First-principles data

At the DFT-LDA level, Co2RhNi3Cd6 [Immm] shows a density of states within about 0.4 eV of the Fermi energy of 1.172 states/eV per atom and a maximum site-projected spin moment of 0.000 μB.

According to MACE-MPA-0 (machine-learned potential), Nb2KCsO6 [R3m] (remark: doubtful: the cell and its end members may not have kept one structure) has a ΔE_mix vs. R3m KNbO3 and R3m CsNbO3 of 18.41 meV per atom.